Simulation summary

crystal, space group, method, result
HgBe₇Te₈, "Cm, No. 8", r2SCAN+rVV10, density ρ 5.57 g/cm3; energy above the convex hull of competing phases 41 meV/atom; crystal binding energy relative to isolated atoms 3.37 eV atom⁻¹
NiIr₂Pt₆, "Immm, No. 71", DFT (r2SCAN), density ρ 20.34 g/cm3; energy above the convex hull of competing phases 82 meV/atom; crystal binding energy relative to isolated atoms 5.85 eV atom⁻¹; electronic DOS g(EF) 1.20 per eV per atom
Mo₅O₁₂, "Ia3̄d, No. 230", r2SCAN+U, density ρ 3.91 g/cm3; energy above the convex hull of competing phases 49 meV/atom
Au₂SiO₃, "C2/c, No. 15", DFT (r2SCAN), density ρ 8.19 g/cm3; energy above the convex hull of competing phases 141 meV/atom; crystal binding energy relative to isolated atoms 4.71 eV atom⁻¹